DFT results

Formula & Symmetry & System & Functional & Remark & Result & experiment \\
\hline
Ba2ZrTiO6 & Fm-3m & - & DFT-r2SCAN & doubtful & hole conductivity effective mass (directional harmonic mean) 1.167 m0 & - \\
Ga2PAs & P3m1 & 1.5 GPa & HSE06@PBE & - & computed lowest direct band-gap energy E_dir 1.683 eV & GaP0.5As0.5 (alloy, F-43m): smallest direct gap = 2.04 eV (polycrystal, 1e+17 carriers per cm³, 300 K, electroreflectance) \\
Cu2InGaO4 & P-6m2 & -0.75% [0001] uniaxial strain & BLYP+D3(BJ) & - & ΔE vs. the undeformed cell 0.653 meV/atom; tension-positive uniaxial stress -2.168 GPa & - \\
MgCdZn2S4 & Pm & - & DFT-PBEsol & - & E_form -0.98 eV per atom & - \\